Q: What does r2SCAN give for Zr3Cd [I4/mmm]?
A: The shear modulus is 44 GPa and the Young's modulus is 115 GPa.

Task: estimate the HSE06 result for GaAsO3 [P21].
Answer: theoretical least direct gap 5.18 eV

Task: estimate the r2SCAN result for GdWB [P-62m, hexagonal].
Answer: largest atomic moment 7.04 μB, magnetisation 0.00 T, size of the spin polarisation at Fermi level 0.0 % and lead of parallel spins over the best other order -7 meV per magnetic atom

Task: estimate the GW (G₀W₀@r2SCAN) result for Al3SbSe4 [C2/m, monoclinic] (start: r²SCAN).
Answer: theoretical band gap 2.55 eV

Task: estimate the r2SCAN+rVV10 result for BaTi(BO3)2 [R-3c].
Answer: formation energy -3.10 eV/atom

Q: What does r2SCAN+U+rVV10 give for KVCl3 [Pnma, orthorhombic]?
A: The volume is 24.4 Å³/atom.

Q: What does PBE give for Cs3CrO4F [I4/mcm, tetragonal]?
A: The formation energy is -2.18 eV/atom.

Q: What does PBE give for Li2(N3)Br [Ibam, orthorhombic]?
A: The net magnetic moment is 0.00 μB/atom.

Q: What does r2SCANh give for Sr2(SeO3)(SeO4) [P2_1/m, monoclinic]?
A: The net magnetic moment is 0.00 μB/atom.

Task: estimate the PBE result for Mg6MnVS8 [Fm-3m, cubic].
Answer: density 3.02 g/cm³, energy above competing phases 62 meV/atom and cohesive energy 3.89 eV/atom

Task: estimate the r2SCAN+rVV10 result for Rb2Pt3Te4 [Fddd, orthorhombic].
Answer: formation energy -0.67 eV/atom

Task: estimate the HSE06 result for potassium tetrathiovanadate (K3VS4) [I-43m, cubic].
Answer: theoretical band gap 2.46 eV